Calculated properties

amorphous ternary oxide containing gallium and zinc in a mole ratio of 5 to 1, 60 Ga atoms, defect-free, quenched sample 1 by r2SCAN with semicore states (remark: such values missed their lab check; a learned potential made the glass) -> mean absolute ⁷¹Ga quadrupolar coupling constant C_Q over all sites 17.2 MHz, mean abs(C_Q) of ⁷¹Ga (29 sites, Ga–O CN = 4) 17.1 MHz, mean abs(C_Q) of ⁷¹Ga (31 sites, Ga–O CN = 5) 17.4 MHz
Si0.5Ge0.5(100) 2×1 with a single F bonded to each dimer atom, etch step F2(g) → F (on a further Si) + F (on its neighbour Ge and a further Si), with the surface's Ge-Si parted (the first reaction of F2 near the Ge-Ge back bond of (*Ge)2GeF2; once the site has reacted with 1 F2), 1.22 nm² cell by transition-state theory on HSE06-D3(BJ)//r2SCAN+rVV10 (remark: r2SCAN+rVV10 missed its lab check on barriers; another bond may react more easily; one random arrangement of the alloy; the saddle may be that of another motion) -> log10 of the rate per empty site in s⁻¹ for gas-phase reactant at 1 Torr crossing the barrier at 25 °C 2.7, log10 of the rate per empty site in s⁻¹ for gas-phase reactant at 1 Torr crossing the barrier at 250 °C 3.0, log10 of the rate per empty site in s⁻¹ for gas-phase reactant at 1 Torr crossing the barrier at 600 °C 3.3
TiN, substitutional Cu on the Ti site by GGA-PBEsol (remark: not checked against measurements) -> V_rel 0.4 Å^3, strain derivative of the formation energy under tensile biaxial strain in the (001) plane -12 meV/%, slope of defect formation energy vs. axial tensile strain, uniaxial stress in the [100] direction -5 meV/%
cyclo[CH(SiI2)CHCHCHCH] adsorbed on Si-terminated MnP-type RhSi(011) (axes b < a < c) by rev-vdW-DF2 -> nearest-neighbour I_ads–Rh_surf distance 2.93 Å, nearest-neighbour Si_ads–Rh_surf distance 2.32 Å, nearest-neighbour C_ads–Si_surf distance 1.94 Å, nearest-neighbour C_ads–Rh_surf distance 2.41 Å, max. I-Si bond length (adsorbate) 2.62 Å, silicon–carbon bond length in the adsorbate 1.92 Å
P2O5-SiO2 glass with an atomic ratio Si:P of 8:1 (model composition Si32P4O74), one H2O molecule, at one cell's bottleneck, in a ring of 9 Si, 2 P and 11 O atoms, centred 1.54 Å from the nearest atom of the undisturbed glass, closest contact H to O 1.61 Å by transition-state theory on r2SCAN+rVV10 (remark: not checked against measurements; the glass is a bond-switching model; uncertain by an order of magnitude or more; a real film may be far more permeable) -> decadic logarithm of the gas permeability coefficient in mol·m⁻¹·s⁻¹·Pa⁻¹ for that cell at infinite dilution and 200 °C -18.5, decadic logarithm of the gas permeability coefficient in mol·m⁻¹·s⁻¹·Pa⁻¹ for that cell at infinite dilution and 400 °C -17.6, decadic logarithm of the gas permeability coefficient in mol·m⁻¹·s⁻¹·Pa⁻¹ for that cell at infinite dilution and 900 °C -16.5
polar Pca2₁ phase of HfO2 with 18.8 cat.% Sc and compensating vacancies on 4.69% of O sites, stress-free, one quasi-random Hf26Sc6O61 cell, single domain, axis 1 the long one and 3 along the polarization as counted from fluorite by DFT-LDA (remark: not checked against measurements; the polar phase is strongly distorted; a more distorted form of the stress-free polar phase is lower; functionals disagree widely) -> piezoelectric tensor component d33 2.2 pm/V, piezoelectric strain coefficient d33,f of a laterally clamped film, along c 4.83 pm/V
AlN, substitutional Li on the Al site, in its lowest form at each charge by r²SCAN (remark: not checked against measurements) -> algebraically smallest eigenvalue of P_ij, the elastic dipole tensor, in the -1 charge state with E_F at the valence-band edge (positive if the crystal expands) -5.5 eV, intermediate principal component of the defect elastic dipole in charge state -1, Fermi energy at the valence-band maximum, positive for a defect that expands the host 10.1 eV, largest principal value of the elastic dipole tensor in charge state -1 with the Fermi level at the VBM (positive for lattice expansion) 10.1 eV
Au adatom on free-standing single-layer 1H-MoS2 under 2% biaxial tensile strain, with one S vacancy in the top face and one in the bottom face as close as possible by r2SCAN+rVV10 (remark: this method missed its lab check) -> binding energy at the most stable site, relative to the free atom (positive = bound) 3.45 eV, energy at the most stable site relative to bulk Au 0.37 eV, ΔE at the most stable site, relative to an adatom on the defect-free sheet -2.39 eV